Simulation summary

- gaseous Ir(acac)(CO), name: (acetylacetonato)(carbonyl)iridium: r2SCAN-D4//ωB97X-D3(BJ) (remark: not checked against measurements; an electronic state is unsure) E(neutral) − E(anion) at the anion's equilibrium geometry 2.26 eV
- transformation of surface-bound Cp into surface-bound CHCHCHCHCH on Ru(10-11): r2SCAN+rVV10//rev-vdW-DF2 (remark: not checked against measurements) reaction energy with each species adsorbed separately -0.18 eV
- NH<sub>2</sub> on Mo(110) in the presence of preadsorbed Cp (1.7 × 10¹⁴ cm⁻²), cell cross-section 1.75 nm^2: rev-vdW-DF2 net charge of the adsorbed species by Bader analysis -0.53 e, ΔΦ<sub>ads</sub> -0.11 eV, highest-frequency harmonic mode of the adsorbate 3397 1/cm
- one Mo atom on a perfect GaSe monolayer without a substrate: r2SCAN+rVV10 (remark: not checked against measurements; the top is a crossing of two electronic states; a trap on the path costs more to leave; assumes that the spin changes freely) cross-layer diffusion barrier starting at the landing site 0.42 eV
- the gas-phase dissociative ionization e⁻ + Ge(SMe)4 → Ge(SMe)3 + SMe⁺ + 2 e⁻: B2GP-PLYP-D3(BJ)//ωB97X-D3(BJ) (remark: not checked against measurements) reaction threshold energy from thermochemistry at 0 K 12.27 eV
- H-terminated Si(001)-(2×1), reaction H* + H* → H2(g) (recombinative desorption) at the two atoms of one dimer (Si-H and Sn-H), periodic surface cell, 2.36 nm²: RPBE//r2SCAN+rVV10 (remark: not checked against measurements; the surface rearranged as it relaxed) net reaction energy to the desorbed, separated products 1.04 eV, reaction energy ΔE before by-product desorption, products adsorbed 1.06 eV, product desorption energy -0.02 eV
- In-Ga-Zn oxide (amorphous, 10:1:1 metal atomic ratio), O atom (bonded to 4 In; 3.51 Å from the defect) at interstitial H (charge +1; as a hydroxyl; nearest metals Zn at 2.2 Å, In at 2.5 Å, In at 2.6 Å, In at 2.7 Å and In at 2.9 Å): HSE06 on r2SCAN geometries (remark: such values missed their lab check; a learned potential made the glass) ¹⁷O quadrupolar coupling constant C_Q 1.11 MHz
- the (31-42) twin boundary in hcp Zr: r²SCAN (remark: not checked against measurements; r2SCAN puts another bulk phase lower; may depend on the cell's size; the boundary is a wide layer) work of decohesion to relaxed, pristine free surfaces 2.96 J/m2
- ZrO<sub>2</sub> (polar orthorhombic Pca2₁) doped with La on 6.25% of the cation sublattice and charge-balanced by vacancies on 1.56% of O sites, one Zr<sub>30</sub>La<sub>2</sub>O<sub>63</sub> quasi-random supercell as a single-domain (111) film, equibiaxial strain of +2%, Voigt axes set with 1 on the long axis and 3 on the polarization vector counted from the fluorite structure: DFT-LDA (remark: not checked against measurements) e<sub>33</sub> -1.70 C/m², e<sub>31</sub> -1.79 C/m², e<sub>32</sub> -2.04 C/m², e<sub>15</sub> -0.24 C/m², e<sub>24</sub> 0.79 C/m²
- Hf(Zr) substitutional point defect at the 180° domain wall with (100) wall plane in FE orthorhombic Pca2_1 ZrO<sub>2</sub>, with the tetragonal pattern reversed and the polar layers in register, charge 0, defect at (0, 0, 0) of the non-polar parent's cell, one defect per 51 Å² of wall: LDA on r2SCAN+rVV10 geometries (remark: not checked against measurements) binding energy of the defect to the domain wall, positive for attraction 0.002 eV, abs(ΔE) between the two domains 0.000 eV
- BNi<sub>4</sub>Y (P6/mmm, #191): r2SCAN with spin–orbit coupling (remark: not checked against measurements) ρ₀λ product along a (constant mean free path approximation) 24.9 ×10⁻¹⁶ Ω m², (ρ₀λ)_c, constant mean free path 9.26 ×10⁻¹⁶ Ω m², direction-averaged ρ₀λ product (constant mean free path approximation) 15.9 ×10⁻¹⁶ Ω m²
- antipolar orthorhombic (Pbca) Hf0.5Zr0.5O2 with Ce on 9.38% of the cation sites, stress-free, one quasi-random Zr15Hf14Ce3O64 cell: DFT-LDA min(a<sub>pc</sub>, b<sub>pc</sub>, c<sub>pc</sub>) 5.014 Å, second-longest pseudocubic lattice parameter 5.061 Å, length of the longest pseudocubic cell edge 5.216 Å
- one excess H2O in molecular or dissociated (2 OH) form in a-InGaZnO<sub>4</sub> with its density lowered to 4.75 g/cm³, at a site beside a void where it rests at charge 0 as two hydroxyls, with O bonded to Zn at 2.00 Å, In at 2.30 Å, In at 2.51 Å, and O bonded to Zn at 2.01 Å, In at 2.19 Å: DD-PBE0 (remark: a learned potential made the glass; not checked against measurements, and a related check on crystals missed; one site in one model) energy of the dissociated state (two OH groups) relative to the molecular state -0.14 eV
- atomic hydrogen occupying a subsurface interstice of aluminum/rhodium-terminated RhAl(110), 1.3 hydrogen atoms per nm², in the most stable of the sites lying 2.15 to 4.3 Å under the surface: BEEF-vdW on rescaled rev-vdW-DF2 geometries (remark: the same calculation in rev-vdW-DF2 missed its lab check on pure metals) ΔE<sub>abs</sub> for ½ H<sub>2</sub>(g) → H(abs) (exothermic negative) 1.31 eV, energy relative to adsorbed H 1.56 eV
- gaseous tris(methylcyclopentadienyl)scandium (Sc(MeCp)3), C atom (bonded to 3 H and C; one of 3 alike), isolated molecule: r2SCAN+rVV10 C-H bond distance 1.09 Å, length of the C–C bond 1.49 Å
- 4H-SiC(0001) slab with every top-layer silicon atom terminated by one hydrogen atom, reaction Si-H* + BuSH → Si-SBu* + H2 (BuSH = butanethiol), 0.98 nm² supercell, gas pressure 10 Pa: transition-state theory on HSE06-D3(BJ)//r2SCAN+rVV10 (remark: not checked against measurements; on the hexagonally stacked one of this polytype's two terraces) lg(k<sub>des</sub>/s⁻¹) for gaseous product desorption, T = 250 °C 11.7
- SiH<sub>3</sub>CH<sub>3</sub>* → CH<sub>3</sub>* + SiH<sub>3</sub>* on TiSi<sub>2</sub>(021) (C49, Si-term., a < c < b): harmonic transition-state theory on r2SCAN+rVV10//rev-vdW-DF2 (remark: the same calculation in rev-vdW-DF2 missed its lab check on barriers) log10 of the rate constant of the forward reaction in s⁻¹ at 200 °C -3.8, log10 of the rate constant of the forward reaction in s⁻¹ at 300 °C -1.1, log10 of the rate constant of the forward reaction in s⁻¹ at 400 °C 0.8, lg(k<sub>rev</sub>/s⁻¹) at 300 °C, site-normalised, unit coverages -11.4, log10 of the fraction of gas-phase collisions with the surface that lead to reaction at 300 °C -14.1
- gaseous Te(OH)⁺, cation of: hydroxotellurium: ωB97M-V//ωB97X-D3(BJ) GS spin multiplicity 3
- the gas-phase reaction GeCl2(SMe2) → GeCl2 + Me2S: a collision-limit estimate on CCSD(T)//PBE0-D3(BJ) (remark: not checked against measurements) upper bound on log10(k∞/s⁻¹) at 200 °C 9.6, upper bound on log10(k∞/s⁻¹) at 300 °C 11.1, upper bound on log10(k∞/s⁻¹) at 400 °C 12.0
- clean GaN(000-1) with a 2×2 Ga-adatom reconstruction, reaction NH3(g) → NH2* + H* (dissociative adsorption; NH2 goes to the Ga adatom and H to the N rest atom) at an adatom and the nearest rest atom (bare Ga and bare N), periodic surface cell, 1.05 nm²: r2SCAN+rVV10 Bader atomic charge Q(Ga) of the reacting atom in the transition-state structure 1.57 e, Bader atomic charge Q(H) of the reacting atom in the transition-state structure 0.50 e
- elementary step SiH<sub>2</sub>N(CH<sub>3</sub>)<sub>2</sub>* → SiHN(CH<sub>3</sub>)<sub>2</sub>* + H* at the Co/Si-terminated (100) surface of CoSi: harmonic transition-state theory on r2SCAN+rVV10//rev-vdW-DF2 (remark: the same calculation in rev-vdW-DF2 missed its lab check on barriers; the slab's lower magnetic state isn't used) log10 of the rate constant of the forward reaction in s⁻¹ at 200 °C 8.4, log10 of the rate constant of the forward reaction in s⁻¹ at 300 °C 9.3, log10 of the rate constant of the forward reaction in s⁻¹ at 400 °C 10.0, lg(k<sub>rev</sub>/s⁻¹) at 300 °C, site-normalised, unit coverages 12.0
- RhSi (rhodium monosilicide) (Pnma, #62), oxygen trapped by the rhodium vacancy: PBEsol on rescaled r2SCAN geometries (remark: not checked against measurements) log10 of the vacancy concentration per host atom required to trap 50% of the O at 100 °C -40.2, log10 of the vacancy concentration per host atom required to trap 50% of the O at 400 °C -22.4, log10 of the vacancy concentration per host atom required to trap 50% of the O at 800 °C -14.1
- α-aluminum(III) oxide (R-3c, #167), Cl-vacancy pair (Cl<sub>O</sub>–V<sub>O</sub>), most stable geometry for each charge state: HSE (remark: not checked against measurements) (+/0) donor level above the valence band 6.67 eV, rate of change with pressure of E<sub>T</sub> − E<sub>V</sub> for the (+1/0) level 22 meV/GPa, d[E<sub>C</sub> − ε(+1/0)]/dP 29 meV/GPa
- bare W(110), methoxo(methyl)bis(methylcyclopentadienyl)hafnium adsorbed on a full inhibitor layer of butanal (bound by butanal → C4H7O* + ½ H2; 4.0 per nm²), 1.48 nm² cell: r2SCAN+rVV10 shortest H(molecule)–H(inhibitor) distance 2.10 Å, z(Hf, precursor) − z(top heavy atom, undisturbed layer) 2.9 Å, sum of the Bader net atomic charges over the adsorbed molecule 0.01 e
- one Cu atom on free-standing monolayer h-BN with a 21.8° tilt boundary of pentagons and heptagons, with N-N bonds, where it lands from below: r2SCAN+rVV10 Bader charge of Cu 0.81 e, Cu magnetic moment (Hirshfeld) 0.41 μ_B, N↑ − N↓ 1 μ_B, closest Cu–N distance 1.80 Å
- freestanding HfO<sub>2</sub> membrane with (001) faces and 6 cation layers, derived from the polar oIII polymorph (Pca2_1), bulk P ∥ c, 1×2 cell, 3 × [F⁻(ads) on the +P face, substitutional F_O on the −P face] per 52 Å² cell: r2SCAN+rVV10 (remark: not checked against measurements; it may have no barrier to the lower form; only metastable) cation interlayer distance d_1,2, counted from the positive polar face 2.514 Å, cation interlayer distance d_2,3, counted from the positive polar face 2.525 Å, cation interlayer distance d_3,4, counted from the positive polar face 2.523 Å, cation interlayer distance d_4,5, counted from the positive polar face 2.532 Å, cation interlayer distance d_5,6, counted from the positive polar face 2.511 Å
- a-SiO<sub>2</sub> (4.1 OH/nm²), reaction OH* + PhPO3H2 → C6H6O3P* + H2O (PhPO3H2 = phenylphosphonic acid), 1.45 nm² supercell, gas pressure 10 Pa: transition-state theory on ωB97M-V//r2SCAN+rVV10 (remark: r2SCAN+rVV10 missed its lab check on sticking probabilities; one patch of a glass that a learned potential made; the slab has a lower form) Arrhenius activation energy of the reaction from the adsorbed state at 250 °C 0.83 eV, log10 of the rate constant from the adsorbed state in s⁻¹ at 250 °C 4.4, base-10 logarithm of the reverse rate coefficient in s⁻¹ at 250 °C 6.3, log10 of the fraction of impinging molecules that react at 250 °C -0.3
- interstitial hydrogen in an m-HfO<sub>2</sub>(010) stack contacted on both sides by Mo(110) electrodes, depth in electrode 3.2 Å (from interface 1), sheet density 9.4×10¹³ cm⁻²: GGA-PBEsol (remark: one site in one model; only its sign was checked against measurements) electron Schottky barrier shift (positive if the effective work function rises) -0.03 eV
- the reaction Al(CH3CH(CH2)CH3)3I* + Cu* → Al(CH3CH(CH2)CH3)2I* + Cu(CH3CH(CH2)CH3)* on Al-terminated θ-CuAl2(001): rev-vdW-DF2 (remark: this method puts whole depositions too far uphill; the surface itself rearranges) reaction energy with each species adsorbed separately -0.39 eV
- a-SiO<sub>2</sub> with OH:Si = 1:6 (Si<sub>36</sub>O<sub>75</sub>H<sub>6</sub> cell), reaction Si-O + H2 → Si-H + H-O of one molecule with one Si-O bond, one site chosen for a low-lying TS, d(Si–O) = 1.63 Å, ∠Si–O–Si = 138°, 4 O on the attacked Si, 2 Si on the leaving O: rev-vdW-DF2 on r2SCAN+rVV10 geometries (remark: the same calculation in r2SCAN+rVV10 missed its lab check on reaction energies; the glass is a bond-switching model) reaction energy relative to the gas-phase molecule and the pristine glass (negative = exothermic) 0.82 eV
- β-gallium sesquioxide (C2/m, #12), As-on-O substitution (As<sub>O</sub>), O site, CN = 3 (Ga), d<sub>avg</sub> = 1.87 Å, M = 1 μB (q = +2), 0 μB (q = +1), metastable at q = +2: HISS (remark: one charge is never the lowest (negative U); the host also self-traps holes; such barriers missed their lab check, and real ones can be far lower) hole capture barrier from Marcus theory (initial charge state +1) 0.04 eV
- reaction CoCp2* + H* → Co(Cp)* + CpH* on Al/Co-terminated CoAl(110): harmonic transition-state theory on RPBE//rev-vdW-DF2 (remark: may include the slab's own magnetism; the path may rise further; a lower path, on which other bonds change too, may exist; only an estimate, as no saddle converged) lg(k<sub>rev</sub>/s⁻¹) at 300 °C, site-normalised, unit coverages -8.2